Task: estimate the RPA@r²SCAN result for B₄SbAsP₂ in No. 6 (1 + 1 superlattice).
Answer: enthalpy of formation -0.14 eV per atom